With GLLB-SC, we obtain for Pb3ZrTi2O9 [Pmm2] a computed smallest direct gap of 3.798 eV.